{"formula": "ordered PdGa0.25Al0.75", "sg": "R-3m, No. 166", "xc": "r²SCAN", "interband ε2 (0.5 eV)": 5.6, "interband ε2 (0.75 eV)": 2.0, "interband ε2 (1 eV)": 0.99, "interband ε2 (1.25 eV)": 0.60, "interband ε2 (1.5 eV)": 0.48, "interband ε2 (2 eV)": 1.1}